First-principles data

| Crystal | Space group | Case | Theory | Result |
|---|---|---|---|---|
| V4Mo3Ru2 intermetallic | P-3m1 | at 2 GPa | SOGGA | atomic volume 13.6 Å3/atom |
| TiNb3B4 (titanium niobium boride) | Pmm2 | - | r2SCAN meta-GGA | formation enthalpy -0.88 eV atom⁻¹ |
| AgCuZnSiTe4 | I-4 | - | r2SCAN meta-GGA | bulk elastic modulus 52 GPa |
| HgAlBr4 (mercury aluminum bromide) | P-1 | - | DFT-LDA | directionally averaged hole effective mass (harmonic mean) 1.138 m0 |
| ordered Mg0.5Zn0.5ZrP2O8 | C2/m | - | SevenNet-0 (machine-learned potential) | formation enthalpy -2.57 eV atom⁻¹ |
| Hf2CuCo3 intermetallic | P6_3/mmc | - | DFT-LDA | total magnetic moment per atom 0.00 μB per atom |
| ordered GeS0.5Te1.5 | P-3m1 | - | sX-LDA | theoretical band gap 0.00 eV |
| La2LiAuIn4 | Amm2 | - | HSEsol+SOC | density of electronic states g(E) within roughly 0.2 eV on either side of the Fermi level 0.423 states/eV per atom |